| Crystal | Space group | Theory | Remark | Enthalpy of formation [eV per atom] |
|---|---|---|---|---|
| GaAl<sub>3</sub>N<sub>2</sub>As<sub>2</sub> | P3m1 | LDA | - | -0.5 |
| HfWZr<sub>2</sub>C<sub>4</sub> | Pmmm | PET-OMat-S (machine-learned potential) | - | -0.7 |
| MnCuP<sub>4</sub> | P2/m | TM | doubtful: it includes the strain energy of another functional's geometry | -0.2 |
| Ca<sub>2</sub>ScAg<sub>3</sub> | P4/mmm | r2SCAN+D3(BJ)+SOC | - | -0.3 |
| AgCuTlInTe<sub>4</sub> | I-4 | PBEsol | - | -0.1 |
| KLi2PO3S | Cm | SevenNet-l3i5 (machine-learned potential) | - | -2.0 |
| AgMgRhH<sub>6</sub> | F-43m | r2SCAN+SOC | - | -0.2 |
| HfGe<sub>4</sub>SiN<sub>8</sub> | R3m | SCAN+rVV10 | - | -0.5 |
| YAuSn | P63mc | r2SCAN+SOC | - | -0.9 |
| Sr<sub>2</sub>Mg<sub>2</sub>HfScPt<sub>4</sub> | C222 | LDA | - | -0.9 |
| Ba<sub>2</sub>HfSe<sub>4</sub> | I4/mmm | PBEsol | - | -1.8 |
| MgZnS2 | P-4m2 | HSE06 | doubtful: it includes the strain energy of another functional's geometry | -1.2 |
| Au<sub>3</sub>SnBi<sub>2</sub> | I4/mmm | r2SCAN | - | 0.0 |
| BaSr<sub>2</sub>Ca<sub>3</sub>As<sub>6</sub> | R32 | r2SCAN | - | -1.3 |
| TiMoAgAl | Pmmm | PBEsol | - | -0.2 |
| BiSb3S4Te2 | Pm | optB86b-vdW | - | -0.3 |
| TaVCrRu | P4mm | RPA@PBEsol | doubtful: it includes the strain energy of another functional's geometry | -0.3 |
| lead metastannate | C2/m | r2SCAN+rVV10 | - | -1.6 |
| KAgZnSeS | P-1 | PET-MAD-S 1.6 (machine-learned potential) | - | -0.9 |
| SrH<sub>2</sub>PbO<sub>2</sub>Br<sub>2</sub> | Cm | PBEsol+D3(BJ) | - | -1.7 |
| NbSi | Pnma | r2SCAN-L | - | -0.5 |
| Ta<sub>2</sub>WSi<sub>2</sub> | P4/mbm | PBEsol | - | -0.5 |
| Hf2WB2 | P4/mbm | r2SCAN | - | -0.6 |
| La<sub>2</sub>AuNi<sub>2</sub> | Immm | PBEsol | - | -0.5 |
| SrYAl4 | F-43m | LDA | - | -0.4 |
| MgBeGe<sub>2</sub>As<sub>4</sub> | I-4 | SOGGA11 | - | -0.2 |
| Ta2MoPt | Fm-3m | LDA | - | -0.3 |
| PtPd | I4<sub>1</sub>/amd | RPA@r2SCAN | - | 0.0 |
| HfZrCoNi | Amm2 | HSE06 | - | -0.3 |
| LiGaC | F-43m | PBEsol | - | 0.1 |
| Mg2InSbO6 | R3 | PBEsol | - | -2.1 |
| YIr2Sn | I4/mmm | r2SCAN+rVV10 | - | -0.6 |